Simulation summary

Within GGA-PBE, an As-on-P substitution (As_P) (site 3 of 3) in Sr₂Cu₆P₅ (space group I4/mmm, no. 139) (dopant: As, 20%) is found to have a density of states within about 0.4 eV of the Fermi level of 0.280 states/eV per atom.